| formula | space group | system | functional | remark | electron affinity [eV] | experiment |
|---|---|---|---|---|---|---|
| SnPb3Te2Se2 | - | sheet | HSE06@PBE | doubtful | 3.15 | - |
| InI | Cmcm | sheet, 3 layers | rev-vdW-DF2 | - | 3.38 | - |
| GeBi2Te4 | R-3m | sheet, 1 layer | DFT-LDA | - | 4.47 | - |
| GeSb2SeTe3 | - | neutral Te-on-Se antisite in a sheet, 28-atom cell | GGA-PBE | doubtful | 4.01 | - |
| ZrS2 | P63mc | sheet, 2 layers | PBE+D3(BJ) | - | 5.32 | - |
| B2NP | R3m, no. 160 | (11-20) slab, 5.8 Å film | HSE | - | 3.85 | - |
| Ga2Al3As4Sb | R3m | (11-20) surface, 6.1 Å film | GGA-PBEsol | - | 4.99 | - |
| ordered Sn0.5Ge0.5O2 | Pmn21, no. 31 | (100) slab, 7.7 Å film | GGA-PBE | - | 6.08 | - |
| 4H-SiC | P63mc, no. 186 | (10-10) slab, 5.4 Å film, hydrogen-capped | PW91 | - | 1.97 | - |
| α-cristobalite SiO2 | - | (001) slab, 8.6 Å film | DFT-LDA | - | 4.57 | SiO2 (amorphous): electron affinity = 0.9 eV (298 K) |
| Cu2WS4 | P-42m, no. 111 | sheet, 1 layer | vdW-DF-cx | - | 4.15 | - |
| ordered SnSe0.5S1.5 | - | Vac_S^0 in a sheet, 36-atom cell | GGA-PBE | doubtful | 5.21 | - |
| Bi2Sb2TeSe5 | - | sheet | HSE06@PBE | - | 4.72 | - |
| GaAl2As3 | Imm2, no. 44 | (010) slab, 12.1 Å film | GGA-PBEsol | - | 4.27 | - |
| BN | - | sheet | HSEsol | - | 0.93 | - |
| ordered AlP0.5As0.5 | Cm, no. 8 | (010) slab, 6.0 Å film | PBE0@PBE | - | 4.59 | - |